Calculated properties

crystal; space group; method; calculated lowest direct bandgap including spin-orbit interaction [eV]
AuGaS2; R-3m; DFT-r2SCAN; 1.62